First-principles data

Compound & Symmetry & System & Theory & Remark & Result \\
\hline
cubic YC$_{12}$ & Fm$\bar{3}$m & - & OFR2 & - & near-Fermi-level density of states (DOS, window half-width ≈ 0.4 eV) 0.305 states/eV per atom \\
rhombohedral In$_{4}$Ga$_{3}$P$_{5}$As$_{2}$ & R3m & using the In$_{4}$Ga$_{3}$P$_{5}$Sb$_{2}$ cell parameters & optPBE-vdW & - & near-Fermi-level density of states (DOS, window half-width ≈ 0.4 eV) 0.462 states/eV per atom \\
tetragonal Nb$_{2}$TaVGe$_{4}$Sb$_{4}$ & I4mm & - & LAK & - & near-Fermi-level density of states (DOS, window half-width ≈ 0.4 eV) 0.242 states/eV per atom \\
FeB-type zirconium monosilicide & - & - & r2SCAN & - & near-Fermi-level density of states (DOS, window half-width ≈ 0.4 eV) 0.286 states/eV per atom \\
trigonal Ag$_{8}$CuSn$_{3}$ & P3m1 & - & rVV10 & doubtful & near-Fermi-level density of states (DOS, window half-width ≈ 0.4 eV) 0.371 states/eV per atom \\
orthorhombic In$_{2}$AsP & Imma & - & LDA & - & near-Fermi-level density of states (DOS, window half-width ≈ 0.4 eV) 0.472 states/eV per atom \\
hexagonal MgCdCu$_{3}$Sn & P6$_{3}$mc & using the MgCdCu$_{3}$Ga cell parameters & WC & - & near-Fermi-level density of states (DOS, window half-width ≈ 0.4 eV) 0.231 states/eV per atom \\
monoclinic BaCaCu$_{8}$P$_{4}$ & C2/m & +1.5% (100) biaxial strain, out-of-plane dimension fixed & HSE06 & - & near-Fermi-level density of states (DOS, window half-width ≈ 0.4 eV) 0.237 states/eV per atom \\
orthorhombic NbTa$_{5}$Mo$_{6}$ & Immm & - & BEEF-vdW & - & near-Fermi-level density of states (DOS, window half-width ≈ 0.4 eV) 0.760 states/eV per atom \\
orthorhombic WCrPd$_{6}$ & Pmm2 & - & HSE06 & - & near-Fermi-level density of states (DOS, window half-width ≈ 0.4 eV) 0.466 states/eV per atom; spin polarisation in the vicinity of the Fermi level 2.40 %; highest spin moment of any atom 3.717 μ_B \\
rhombohedral Ga$_{13}$P$_{2}$ & R$\bar{3}$m & - & LDA & - & near-Fermi-level density of states (DOS, window half-width ≈ 0.4 eV) 0.398 states/eV per atom \\
monoclinic Zr$_{3}$TaC$_{2}$ & C2/m & - & r2SCAN & - & near-Fermi-level density of states (DOS, window half-width ≈ 0.4 eV) 0.557 states/eV per atom \\
monoclinic Ti$_{5}$W$_{3}$C$_{2}$N$_{2}$ & C2 & - & r2SCAN & - & near-Fermi-level density of states (DOS, window half-width ≈ 0.4 eV) 0.566 states/eV per atom \\
monoclinic IrSnTe$_{4}$ & C2/m & - & PBEsol & - & near-Fermi-level density of states (DOS, window half-width ≈ 0.4 eV) 0.416 states/eV per atom \\
Ta2IrAl3 & P63/mmc & at 8 GPa & PBEsol & - & near-Fermi-level density of states (DOS, window half-width ≈ 0.4 eV) 0.503 states/eV per atom \\
trigonal Sr$_{2}$ScFe$_{3}$O$_{9}$ & P$\bar{3}$m1 & using the Sr$_{2}$LaFe$_{3}$O$_{9}$ cell parameters & r2SCAN & - & near-Fermi-level density of states (DOS, window half-width ≈ 0.4 eV) 0.227 states/eV per atom; spin polarisation in the vicinity of the Fermi level -11.98 %; highest spin moment of any atom 3.600 μ_B \\